An In atom (bonded to 5 O; 2.61 Å from the defect) at interstitial H (charge +1; as a hydroxyl; nearest metals Zn at 2.4 Å, In at 2.6 Å, In at 2.8 Å, In at 2.8 Å and In at 3.4 Å) in indium zinc oxide (amorphous, 2 In per 1 Zn) was studied in r²SCAN (remark: such values missed their lab check, which had only other elements; a learned potential made the glass; includes a lasting rearrangement of the glass), where its quadrupole coupling C_Q of ¹¹⁵In equals 261 MHz and its field-gradient asymmetry η equals 0.29.

An In atom (bonded to 5 O; to 6 O without the defect; 2.38 Å from the defect) at an O vacancy holding one H (charge -1; as H on metal; the missing O was bonded to 2 In and 1 Ga; nearest metals Ga at 1.8 Å, In at 2.0 Å, In at 2.4 Å, In at 3.4 Å and In at 3.5 Å) in amorphous In-Ga oxide (In:Ga = 2:1) was studied in LAK on r²SCAN geometries (remark: such values missed their lab check, which had only other elements; a learned potential made the glass; it may ionize in a larger cell; metals trap two of the electrons, and in HSE06 such forms are almost never as stable as charge +1; includes a lasting rearrangement of the glass), where its quadrupole coupling C_Q of ¹¹⁵In equals 341 MHz.